Calculated properties

In3Al2Sb2As3 (space group #160) (-1% uniaxial strain along [1-100]) was studied in r2SCAN meta-GGA, where its average volume per atom equals 29 A^3/atom.
Within r2SCAN meta-GGA, Pb4HgTeSe4 (space group I4/m) is found to have an average volume per atom of 29 A^3/atom.
Within GGA-PBEsol, Sr4O3F2 (space group #12) is found to have an average volume per atom of 19 A^3/atom.
Ti3AlN (space group P4/mbm) was studied in GGA-PBEsol, where its average volume per atom equals 14 A^3/atom.
YZrCu2Sn2 (space group #187) was studied in r2SCAN+SOC, where its average volume per atom equals 20 A^3/atom.
Within rev-vdW-DF2, Sn4SiGe3 (space group Pmm2) is found to have an average volume per atom of 30 A^3/atom.
Within GGA-PBEsol, ordered Ga2Te2.5S0.5 (space group #8) is found to have an average volume per atom of 32 A^3/atom.
Sr2H4SeS3 (space group #8) (-1% uniaxial strain along [001]) was studied in DFT-LDA, where its average volume per atom equals 20 A^3/atom.
MgBiO3 (space group #148) was studied in WC, where its average volume per atom equals 14 A^3/atom.
Within SevenNet-l3i5 (machine-learned potential), InGa4P3Sb2 (space group #160) is found to have an average volume per atom of 25 A^3/atom.
RbScC2O6 (space group R-3) was studied in DFT-LDA, where its average volume per atom equals 13 A^3/atom.
tetragonal MnN (+2.4% biaxial strain in the (001) plane) was studied in optPBE-vdW, where its average volume per atom equals 9 A^3/atom.